Formula & Case & Method & Remark & Result \\
\hline
2 H added to a regular Ge-Ge bond near the interface of GeO$_{2}$ on the (001) face of Ge (model 2) & 0.0 Å from interface 1 on the Ge side & HISS & one site in one model; the passivant doesn't stay bonded at the defect; not checked against measurements & binding energy relative to 2 free H atoms (positive if bound), Fermi level at the VBM of Ge 4.80 eV \\
N vacancy decorated with 2 H atoms in the interfacial region of Al$_{2}$O$_{3}$ on GaN(0001) & 4.1 Å inside GaN from interface 1, Al$_{2}$O$_{3}$/GaN on the (0001) Ga face & HSE06 & one site in one model; not checked against measurements & binding energy w.r.t. 2 gas-phase H atoms (positive when bound), mid-gap Fermi level of GaN 4.33 eV; E$_{b}$ relative to 2 isolated H atoms (E$_{b}$ > 0 if bound), E$_{F}$ at the conduction band minimum of GaN 3.99 eV \\
2 H added to a regular C-C bond near the interface of SiO$_{2}$ on polar-face 4H-SiC (model 4) & 1.1 Å from the SiO$_{2}$/4H-SiC(0001) Si-face interface (interface 1), on the 4H-SiC side & HSE06 & one site in one model; not checked against measurements & energy released on binding 2 free H atoms at constant charge -1 4.38 eV \\
V_O–2H complex near the Al$_{2}$O$_{3}$/Ge(001) interface & 0.4 Å into amorphous Al$_{2}$O$_{3}$ from interface 1, the upper Ge(001) face against Al$_{2}$O$_{3}$ & HISS & one site in one model; the passivant doesn't stay bonded at the defect; not checked against measurements & energy released on binding 2 free H atoms at constant charge 0 5.74 eV; energy gained on binding 2 isolated hydrogen atoms, Fermi level at mid-gap of Ge 5.74 eV; dissociation energy into 2 free H atoms, Fermi level at the CBM of Ge 5.74 eV \\